| compound | space group | system | theory | remark | largest spin moment on one atom [μB] |
|---|---|---|---|---|---|
| orthorhombic VOCl (vanadium(III) oxychloride) | Pmmn | ultrathin sheet, 2 layers thick | r2SCAN+D3(BJ) | - | 1.876 |
| orthorhombic BaRuO3 (barium ruthenate) | Imma | - | GGA-PBEsol | doubtful | 1.057 |